r2SCAN predicts that L21 Ni₂ZnGe has a bulk modulus of 179 GPa.

HSE06 predicts that Mg2MnN2 (C2/m) has a calculated least direct gap of 1.25 eV.

r2SCAN predicts that MgPd₂Ga (Fm-3m, No. 225) has a bulk modulus of 135 GPa.

r2SCAN predicts that Y₂TcO₅ (I4/m, No. 87) has a magnetic moment of 0.0 μB/atom.

r2SCAN gives the (11-20) surface of AlSb (P63mc) a surface energy of 0.6 J/m2.

r2SCAN predicts that KGeTaO₅ (Pna2₁, No. 33) has a bulk modulus of 70 GPa.

r2SCAN predicts that the (100) face of Sr₂Si₃O₈ (P2₁/c, No. 14) has a surface energy of 0.7 J/m2.

r2SCAN+D4 predicts that the (100) face of Si₃SbAs₃ (C2/m, No. 12) has an ionization potential of 5.0 eV.

HSE06 with spin-orbit coupling where it matters, at 300 K gives AgSnBr₃ (R3c, No. 161) a density-of-states mass of the holes in HSE06 of 1.24 mₑ.

r2SCAN gives Li₄CaW₃O₁₂ (P2/c, No. 13) a density of 6.11 g/cm³, an energy above competing phases of 13 meV/atom and a cohesive energy of 5.86 eV/atom.

r2SCAN gives a dilute Cu impurity in TiTa₂CN₂ (P6₃/mmc, No. 194) a heat of solution of Cu of 2.20 eV, a heat of solution of Cu at saturation of 2.20 eV, a change of volume by one atom of Cu of 0.5 Å³ and an excess of the heat at saturation over that from the element of 0.00 eV.

r2SCAN predicts that PbO₂ (Pnma, No. 62) has a formation energy of -0.9 eV/atom. In the lab, PbO2 (tetragonal, P42/mnm) shows a formation enthalpy of -277.4 kJ/mol (298 K).

HSE06 gives BaZrTeO₆ (P312, No. 149) a calculated least direct gap of 4.41 eV.

r2SCAN gives LiCdAl₃P₄ (P-43m, No. 215) a formation energy of -0.6 eV/atom.

r2SCAN gives Mg2FeTi3N6 (P21/m) a volume of 10 Å³/atom.

r2SCAN gives Mo13Sn2 (I4/mmm) a volume of 17 Å³/atom.

r2SCAN with spin-orbit coupling predicts that LaLuSe3 (P21/m) has a share of Rashba's pattern in the conduction edge's spins in r2SCAN of 0.00 % and a valley splitting of the valence edge in r2SCAN of 0.000 meV.

r2SCAN gives Ac3Pd12ThS16 (Fm-3) a magnetic moment of 0.0 μB/atom.

r2SCAN+rVV10 predicts that TlMgF₃ (Fd-3m, No. 227) has a magnetic moment of 0.0 μB/atom.

r2SCAN predicts that the (110) face of Zr₂₃O₄N₂₈ (C2/m, No. 12) has a surface energy of 1.2 J/m2.

r2SCAN predicts that the H interstitial in Sc₂TaC₂ (P-3m1, No. 164) has a binding energy of one added H atom of 1.03 eV, a volume that one added H atom takes up of -0.8 Å³ and a change of the cell's net moment with one H atom added of 0.00 μB.

r2SCAN gives Ni₅Fe₄Te₄ (I4/m, No. 87) a bulk modulus of 62 GPa.

HSEsol predicts that La₂Lu₁₀Mg₉Ga₄Ge₅Ta₂O₄₈ (I-4, No. 82) has a calculated band gap of 5.2 eV.

r2SCAN predicts that Ta8MoN9 (R3m) has a magnetic moment of 0.0 μB/atom.